Q: What does PET-OMAD-S (machine-learned potential) give for Zr4Co2In5 (P2/m) (+1.5% biaxial strain in the (001) plane)?
A: The volume per atom is 20.1 Å^3/atom.

Task: estimate the PBE result for ZnSn$_3$S$_4$ (R$\bar{3}$m).
Answer: density of electronic states g(E) within roughly 0.2 eV on either side of the Fermi level 0.040 states/eV per atom

Q: What does HSE06 give for LaOH (Fddd) (under 9 GPa)?
A: The computed E$_g$ is 3.08 eV.

Task: estimate the PBE+D3(BJ) result for MoSSe (P$\bar{6}$m2) ((0001)-plane biaxial strain: +1.6%).
Answer: strain energy 6.844 meV atom⁻¹ and average in-plane stress (tensile positive) 3.795 GPa

Q: What does PBE give for MgZn$_5$O$_6$ (Cm) ((001)-plane biaxial strain: +1.6%)?
A: The unit-cell parameter a is 17.34 Å, the unit-cell parameter b is 3.347 Å, the c-axis length is 5.199 Å, the crystallographic density D$_x$ is 4.924 g/cm3, the mean nearest-neighbour distance is 2.011 Å and the minimum distance from Zn to its nearest neighbors is 2.014 Å.

Task: estimate the PBE+D3 result for LiTl$_3$Ga$_3$Bi (P4mm) (strained +2.4% in shear between [110] and [001]) (remark: doubtful).
Answer: density of electronic states g(E) within roughly 0.2 eV on either side of the Fermi level 0.264 states/eV per atom

Task: estimate the r2SCAN result for SiGeAs$_2$O (P2$_1$).
Answer: formation energy per atom -0.60 eV atom⁻¹

Q: What does PBE give for a 2D sheet of PbI$_2$ (-1% equibiaxial in-plane strain)?
A: The strain energy is 0.778 meV atom⁻¹ and the mean in-plane 2D stress (positive = tensile) is -0.187 N/m.

Q: What does PET-OMat-S+D3(BJ) (machine-learned potential) give for ZrSn$_2$S$_4$Se$_2$ (P3m1)?
A: The formation energy per atom is -0.83 eV atom⁻¹.

Q: What does PBEsol give for ordered In$_{0.5}$Sc$_{0.5}$N (P3m1) (remark: without LO-TO splitting)?
A: The top zone-centre optical mode is 561 cm-1.

Task: estimate the vdW-DF-cx result for TiSiO$_4$ (Cmmm) ((001)-plane biaxial strain: -0.75%).
Answer: computed lowest direct bandgap 1.058 eV

Task: estimate the PET-OMAD-S+D3(BJ) (machine-learned potential) result for ordered In$_{0.125}$Ga$_{0.875}$Se (P3m1) (strained +2.4% in shear between [1$\bar{1}$00] and [0001]).
Answer: strain energy 0.604 meV atom⁻¹ and shear stress τ 0.333 GPa